First-principles data

formula, symmetry, case, method, result
ordered In₀.₅Al₀.₅P, P3m1, "ε = +3% along [11̄00], all other strain components zero", SevenNet-l3i5 (machine-learned potential), ΔE vs. the undeformed cell 7.493 meV atom⁻¹; longitudinal stress in uniaxial tension (+) or compression (−) 3.417 GPa
w-InN, -, under biaxial strain of +2% in the (101̄0) plane, DFT-PBEsol, ΔE vs. the undeformed cell 8.007 meV atom⁻¹; average of the two in-plane principal stresses (tension taken as positive) 4.271 GPa
BiLaK, I4/mmm, shear strain of +6.75% between the [001] and [100] directions, PET-OMAD-S (machine-learned potential), ΔE vs. the undeformed cell 4.358 meV atom⁻¹; shearing stress (τ) 0.512 GPa
ordered W₀.₇₅Mo₀.₂₅S₂, Imm2, "ε = -4.5% along [100], all other strain components zero", DFT (LDA), ΔE vs. the undeformed cell 31.65 meV atom⁻¹; longitudinal stress in uniaxial tension (+) or compression (−) -14.12 GPa